DFT results

At the DFT-r2SCAN level, Ba3Ti2ReO12B2 (No. 46) shows a computed band gap E_g of 0.86 eV.
At the DFT-r2SCAN level, the Mn-Co-Ir compound Mn2CoIr (No. 123) shows a computed band gap E_g of 0.00 eV.
According to DFT-r2SCAN, Fe2TaGa (Fm-3m) has a computed band gap E_g of 0.00 eV.
According to r²SCAN+U, hafnium molybdenum oxide (HfMoO4) (No. 14) has a computed band gap E_g of 2.97 eV.
At the DFT-HSE06 level, BiTbSrBaO6 (No. 216) (remark: 4f levels left out) shows a computed band gap E_g of 3.90 eV.
According to r²SCAN+rVV10, CuInO5As (No. 15) has a computed band gap E_g of 1.74 eV.
According to G0W0 with spin-orbit coupling, TeSe (No. 1) has a computed band gap E_g of 0.83 eV. As measured, Se0.5Te0.5 (alloy, P3121) has an optical gap of 0.75 eV (approximate, nominal composition, optical absorption).
According to r²SCAN+rVV10, Sb2O6C2 (No. 2) (spin-restricted) has a computed band gap E_g of 2.52 eV.
At the DFT-r2SCAN level, the Mn-Ir-Ga compound MnIr2Ga2 (No. 164) shows a computed band gap E_g of 0.00 eV.
According to DFT-HSE06, TiGeSb2S6 (No. 182) has a computed band gap E_g of 0.63 eV.
According to r²SCAN+rVV10, palladium chromium selenide (PdCrSe3) (No. 147) has a computed band gap E_g of 0.00 eV.
At the DFT-r2SCAN level, magnesium tantalum oxide (MgTaO3) (No. 165) shows a computed band gap E_g of 2.20 eV.
According to DFT-HSE06, strontium iridium oxide (Sr2IrO5) (No. 14) has a computed band gap E_g of 2.04 eV.
At the r²SCAN+rVV10 level, platinum tin antimonide (PtSnSb) (No. 198) (spin-restricted) shows a computed band gap E_g of 0.00 eV.
At the DFT-r2SCAN level, WO (tungsten(II) oxide) (No. 164) shows a computed band gap E_g of 0.00 eV.
According to DFT-r2SCAN, gallium ruthenium oxide (Ga5RuO4) (No. 2) has a computed band gap E_g of 0.20 eV.